When orthorhombic Cl3 F1 Rb2 Ta1 (Immm) is calculated with DFT (PBEsol), the V/N is 24.1 A^3/atom.